Computed values

Task: estimate the rev-vdW-DF2 result for an ordered monolayer of the thiol C11H24OS (R-SH → RS* + ½ H2, R = 11-hydroxyundecyl) on clean Cu(111) (surface density 5.21 molecules per nm², 2 in each cell) (remark: this kind of calculation missed its lab check; without the metal adatoms that real thiolates bind).
Answer: monolayer thickness (from the uncoated surface's top atom to the molecules', not counting H) 15.6 Å